We ran LAK on r2SCAN geometries on a Ga atom (bonded to 5 O; 3.17 Å from the defect) at an O vacancy holding two H (charge 0; as two H on metals; the missing O was bonded to 1 In and 2 Ga; nearest metals Ga at 1.6 Å, Ga at 2.1 Å, In at 2.4 Å, Ga at 3.2 Å and Ga at 3.6 Å) in amorphous oxide of In and Ga in the atomic ratio 1:5 (remark: such values missed their lab check; a learned potential made the glass) and found that its gallium-71 quadrupolar coupling C_Q is -12.6 MHz.
When the antipolar Pbca phase of HfO2 with Al and P substituted on 6.25% and 6.25% of the cation sites, respectively (fully relaxed, single Hf28Al2P2O64 SQS) is calculated with DFT (LDA) (remark: not checked against measurements), the short lattice constant of the pseudocubic cell is 4.952 Å, the b_pc (a_pc ≤ b_pc ≤ c_pc) is 5.010 Å and the length of the longest pseudocubic cell edge is 5.109 Å.
When the surface reaction SiH3Cl_ad → SiH2Cl_ad + H_ad on Si-terminated CoSi2(111) in the presence of 5.4 coadsorbed Co per nm² (A = 1.12 nm²) is calculated with rev-vdW-DF2 (remark: this method missed its lab check on clean surfaces' barriers; it binds differently on the clean surface; DFT didn't follow the whole path; the clean surface's value is doubtful), the transition-state energy relative to that on the clean surface, both referenced to the gas phase is -2.38 eV.
When a F_i center in BN (F-43m) (in the q = -1 charge state) is calculated with HSE06 (partly with r2SCAN force constants) + T-matrix (remark: not checked against measurements; the defect's scattering is probably a little low; a charged defect's resonance can depend on the cell's size), the lowest frequency of resonant phonon scattering, identified from phase shifts, sharp or broad is 8.2 THz.
When a C atom (in C9H21O3Ti; bonded to H, O and 2 C; C-O 1.41 Å, C-C 1.52 Å; one of 2 alike) of the adsorbed product of the step O-H* + Ti(OiPr)4 → O-Ti(OiPr)3* + iPrOH on hydroxylated wurtzite ZnO(0001) (5.6 bridging OH/nm²) (surface concentration Γ = 0.92 nm⁻²) is calculated with HSE06 ΔSCF on r2SCAN+rVV10 geometries (remark: its lab check passed, but had no case like this; the slab has an unscreened polarization field; the slab's own field lowers the top's lines by roughly 0.2 eV against the substrate's; the product may have lower forms), the C 1s core ionization energy (relative to the vacuum level of the surface with no adsorbate, calibrated using one experimental peak) is 289.07 eV.
We ran r2SCAN+rVV10 on Sb on Se's site in MgZnSe2 (P-4m2) (an ordered alloy) and found that its antimony Bader net charge at a total defect charge of +3 is 0.33 e, its antimony Bader net charge at a total defect charge of +2 is -0.09 e, its antimony Bader net charge at a total defect charge of 0 is -0.90 e and its antimony Bader net charge at a total defect charge of -1 is -1.30 e.
When Si substituting for Hf near the a-HfO2/a-SiO2 interface (0.3 Å from interface 2 in a-HfO2, coordinated by 7 O) is calculated with hybrid DFT (HSE06) (remark: one site in one model; involves a charge at which the stack's own anions bond to each other; not converged with the cell's size; this method missed its lab check), the +2/0 trap level above the valence band edge of amorphous HfO2 is 1.05 eV, the trap depth below the conduction band of amorphous HfO2, +2/0 transition is 4.51 eV, the +2/0 trap level above the valence band edge of amorphous SiO2 is 1.52 eV and the trap depth below the conduction band of amorphous SiO2, +2/0 transition is 5.96 eV.
When an ordered monolayer of the phosphonic acid C6H7O3P (R-PO(OH)2 → RPO3H* + ½ H2, R = phenyl) on bare Ni(111) (4.81 molecules per nm², 2 per cell) is calculated with optB88-vdW on rev-vdW-DF2 geometries (remark: not checked against measurements), the reaction energy per molecule relative to the uncoated surface and gas-phase molecules (negative = favorable) is -1.98 eV.